Calculated properties

[PBEsol on HSE06 geometries] h-BN (P6₃/mmc, no. 194), interstitial H complexed with interstitial H, at the measured lattice, charge -1, spin 1/2, about C2h symmetry, nucleus: N with 3 B at 1.44 to 1.45 Å, 3.49 Å from the atom with the most spin, mean of 2 alike (remark: this charge is never the stable one): a_iso(¹⁴N) = -0.08 MHz, ¹⁴N anisotropic hyperfine constant b (A∥ = a + 2b) = 0.31 MHz, CQ(¹⁴N) = 0.11 MHz, N↑ − N↓ in the atom's Voronoi cell = 0.006 electrons
[HSE06] 4H-SiC (P63mc), interstitial Ti, net spin 0 μB at charge +4 and 1 μB at charge +3 (remark: an unsure charge correction; such values missed their lab check): emission FWHM at 0 K for electron capture in charge state +4 = 0.38 eV
[r2SCAN+rVV10] one Pd atom on free-standing pristine monolayer 1H-WSe2, at 4% biaxial tension (remark: not checked against measurements): barrier to cross the sheet from its landing position = 2.21 eV
[LDA on r2SCAN geometries] Co1 Sn1 (P6/mmm, no. 191), slip along [0001] on the (011̄0) plane, d = 1.51 Å between the atomic planes on either side of the cut (remark: not checked against measurements): γus (normal relaxation only) = 1968 mJ/m²
[HSE06 (relaxed in HSE06)] an interstitial O2 molecule in amorphous InGaZnO4 of low density (5.24 g/cm³), mean over sites beside voids, Fermi level at the conduction band minimum, against O2 gas (remark: a learned potential made the glass; not checked against measurements, and a related check on crystals missed; without dispersion): formation energy in charge state 0 = 0.11 eV, formation energy in charge state -2 = -0.63 eV
[r2SCAN-D4/SMD//B3LYP-D4 with no outer waters and a literature proton hydration energy] reaction [NiF(H₂O)₅]⁺(aq) ⇌ [NiF(OH)(H₂O)₄](aq) + H⁺(aq) (remark: the same calculation in ωB97M-V/SMD missed its lab check; the method's mean absolute error on like measurements is 4.0 log units): pK_a at 25 °C = 12.2
[r2SCAN+rVV10 on rescaled rev-vdW-DF2 geometries] Si-terminated hexagonal MoSi₂(101̄1) with one Mo atom 2.4 Å below the surface replaced by Cl, Cl moves off-site on relaxation (remark: the same calculation in rev-vdW-DF2 missed its lab check on pure metals; metastable, as a structure with a displaced host atom lies over 1 eV lower): formation energy of substitutional Cl on the Mo site relative to HCl(g) − 1/2 H₂(g) and Mo(s) = 5.91 eV
[B3LYP-D4/C-PCM] third transition state in the aqueous cleavage of the In-O bond of [In(OH)3-OSi(OH)3]⁻ (a cluster model of a silicate of In) by H2O2 (keeping its O-O bond), 3 further explicit waters, etchant at 1 mol/L, a path on which the metal first binds the new group; at this point: In-O breaks: d(In–O) for the bond to the leaving group = 3.049 Å, modulus of the imaginary frequency ωi = 47 1/cm
[r2SCAN+rVV10] single Au atom on free-standing graphene with an O-doped divacancy (4 rim C atoms replaced by O), where the adatom comes to rest: q_Bader(Au) = -0.16 e, d_min(Au–C) = 2.11 Å
[LAK on r2SCAN geometries] amorphous Ga2O3, Ga atom (bonded to 5 O at 1.83 to 1.98 Å), defect-free, quenched sample 1 (remark: such values missed their lab check; a learned potential made the glass; the sign means little, as η is near 1): ⁷¹Ga quadrupolar coupling constant C_Q = -17.0 MHz
[RPBE] coincidence interface of Ir(111) with Si-terminated 3C-SiC(111), 4:3 coincidence cell, rotation angle 30°, SiC strained by 1.9% and 1.9% (remark: not checked against measurements; an idealized interface): Wcl inside Ir (interfacial Ir layer stays attached) = 3.54 J m-2
[r2SCAN] c-Si, interstitial H complexed with a substitutional C dopant, total magnetic moment 1 μB for q = 0 and 0 μB for q = -1 (remark: one charge would lose its carrier to a band): ΔQ (0/-1) = 1.07 amu^½ Å, maximum atomic displacement between charge states 0 and -1 = 0.14 Å
[r2SCAN-D4//PBE0-D3(BJ)] the gas-phase reaction SiH(CH3)3 → SiH(CH3)2 + CH3 (remark: not checked against measurements): ΔH_298K of reaction = 352.7 kJ mol⁻¹
[r2SCAN+rVV10] a free-standing (101) film of 5 cation layers cut from tetragonal (P42/nmc) ZrO2, indexed on a 3.6 × 3.6 × 5.2 Å cell, at -1.5% biaxial strain, bare (remark: not checked against measurements): average metal–oxygen bond distance for surface O bonded to 3 cations = 2.21 Å, average Bader charge of surface O_3c = -1.34 e, average metal–oxygen bond distance for surface O bonded to 4 cations = 2.20 Å, average Bader charge of surface O_4c = -1.34 e
[r2SCAN+rVV10] Cu(100) at zero adsorbate coverage, etch step CH3F(g) → CH3 (on 2 Cu) + F (on 2 Cu) (CH3F breaking its C-F bond), 1.01 nm² surface cell: q_Bader(C, reacting atom) at the TS = 0.07 e, q_Bader(F, reacting atom) at the TS = -0.67 e
[HSE06 on r2SCAN geometries] amorphous indium gallium zinc oxide with an atomic ratio of In:Ga:Zn = 4:1:1, 12 Ga atoms, no defects, quench #1 (remark: such values missed their lab check; a learned potential made the glass): ⁷¹Ga C_Q magnitude averaged over all sites = 18.1 MHz, ⟨abs(C_Q)⟩ of ⁷¹Ga over the 6 sites with 4 Ga–O bonds each = 18.3 MHz, ⟨abs(C_Q)⟩ of ⁷¹Ga over the 6 sites with 5 Ga–O bonds each = 17.9 MHz